GaP (F-43m), Cd on Ga's site at the intrinsic stacking fault on (111), charge -1; r2SCAN (VASP); Bader charge of Cd at the site nearest the fault plane 0.6 e; d_min(Cd–P) at the site closest to the fault plane 2.506 Å; off-site shift Δr(Cd) at the site closest to the fault 0.01 Å; Bader charge of Cd far from the fault 0.6 e; d_min(Cd–P) far from the fault 2.497 Å; off-center displacement of Cd far from the fault 0.01 Å
an extra Cd atom in amorphous Al2O3, charge +2, mean over cells' lowest sites; r2SCAN (remark: a learned potential made the glass); net atomic charge of Cd from Bader analysis 1.31 e; total magnetization 0 μ_B
one Cd atom on a freestanding ML h-BN membrane with a tetra-vacancy (N site and its three nearest-neighbour sites empty), where the adatom comes to rest; r2SCAN+rVV10; net atomic charge of Cd from Bader analysis 1.25 e; μ_Cd (Hirshfeld) 0.00 μ_B; total magnetization 2 μ_B; shortest Cd-N distance 2.45 Å
gaseous dimethylcadmium (CdMe2), Cd atom (bonded to 2 C), free gas-phase molecule; r2SCAN on r2SCAN+rVV10 geometries; net Bader charge of the cadmium atom in the ground state 0.69 e; Bader charge on core-ionised Cd, counting the hole's positive charge 1.29 e